Calculated properties

With PBEsol, we obtain for an arsenic-on-silicon substitution (As_Si) in Co2MnSi (P4/mmm) (1 out of 8) a DOS within ~0.4 eV of EF of 0.438 states/eV per atom, a spin polarisation near the Fermi level of 38.66 %, a net spin magnetization integrated over the cell of 40.96 Bohr magnetons and a highest spin magnetic moment among all atomic sites of 2.957 Bohr magnetons. With PBEsol, we obtain for Al4CuIr3 (P4/mmm) a DOS within ~0.4 eV of EF of 0.208 states/eV per atom. With PBEsol, we obtain for a selenium-on-phosphorus substitution (Se_P) (next to 6 Ti) in Ti3HfAs2P2 (P3m1) (1 out of 8) a DOS within ~0.4 eV of EF of 0.363 states/eV per atom. Calculations on InRh4Ti2Hf (C2/m) with r2SCAN yield a DOS within ~0.4 eV of EF of 0.806 states/eV per atom.